DFT results

When rhombohedral ordered Rb0.5Na0.5InI3 (R3) is calculated with r2SCAN+rVV10, the E_form is -0.9 eV atom⁻¹. When tetragonal MnFe3 (P4/mmm) is calculated with r2SCAN meta-GGA, the E_form is 0.1 eV atom⁻¹. When triclinic bromobenzeneboronic acid (P-1) is calculated with r2SCAN+rVV10, the E_form is -0.4 eV atom⁻¹. We ran r2SCAN+rVV10 on CuC3N3H4Cl (P-1) and found that its E_form is -0.1 eV atom⁻¹. We ran r2SCAN+rVV10 on monoclinic PtSeS (P21/m) and found that its E_form is -0.4 eV atom⁻¹. When trigonal Ac3ScRh2O9 (P-3m1) is calculated with r2SCAN meta-GGA, the E_form is -2.8 eV atom⁻¹. We ran r2SCAN meta-GGA on tetragonal TaAu2Zn (P4/mmm) and found that its E_form is -0.1 eV atom⁻¹. When rhombohedral Pt3AgB (R-3m) is calculated with r2SCAN meta-GGA, the E_form is -0.2 eV atom⁻¹. We ran r2SCAN meta-GGA on tetragonal CrFe (P4/nmm) and found that its E_form is 0.2 eV atom⁻¹. We ran r2SCAN meta-GGA on RbTl4F12 (Im-3m) and found that its E_form is -2.1 eV atom⁻¹. We ran r2SCAN+U on cubic Cs2TlMoF6 (Fm-3m) and found that its E_form is -2.8 eV atom⁻¹. We ran r2SCAN meta-GGA on triclinic Ti2Ta4W (P-1) and found that its E_form is 0.0 eV atom⁻¹. We ran r2SCAN meta-GGA on cubic MgNiRuAl (F-43m) and found that its E_form is -0.4 eV atom⁻¹. When Ti5AuZn6 (Immm) is calculated with r2SCAN meta-GGA, the E_form is -0.2 eV atom⁻¹. When tetragonal SrAu2Zn6 (P4/mmm) is calculated with r2SCAN meta-GGA, the E_form is -0.3 eV atom⁻¹. When trigonal LaZnSb (P3m1) is calculated with r2SCAN+rVV10, the E_form is -0.9 eV atom⁻¹. When orthorhombic CaAu8Sn2 (Immm) is calculated with r2SCAN meta-GGA, the E_form is -0.2 eV atom⁻¹. We ran r2SCAN+rVV10 on triclinic C14H18N2O3S (P-1) and found that its E_form is -0.2 eV atom⁻¹. When wurtzite LiBr (P63mc) is calculated with r2SCAN meta-GGA, the E_form is -1.7 eV atom⁻¹. Measurements on LiBr (NaCl type, Fm-3m) find a formation enthalpy of -83.9 kcal/mol (298 K). We ran r2SCAN meta-GGA on rhombohedral La3Ni2RhPt6 (R-3m) and found that its E_form is -0.9 eV atom⁻¹. When tetragonal Nb2Zn (P42/mnm) is calculated with r2SCAN meta-GGA, the E_form is -0.1 eV atom⁻¹. When triclinic Fe2Ti3V(PO4)6 (P1) is calculated with r2SCAN+U, the E_form is -2.6 eV atom⁻¹. When monoclinic YCuTe2 (P2/m) is calculated with r2SCAN+rVV10, the E_form is -1.1 eV atom⁻¹. When monoclinic K3LaPu2Se6 (C2/m) is calculated with r2SCAN+rVV10, the E_form is -1.9 eV atom⁻¹.